| compound | symmetry | system | theory | result |
|---|---|---|---|---|
| dinickel boride | No. 140 | (332) slab, spin-restricted | DFT (r2SCAN) | work function 5.1 eV |
| ordered Mg0.25Cd0.75Te | No. 38 | (124) slab | r2SCAN+rVV10 | surface energy 0.4 J/m2 |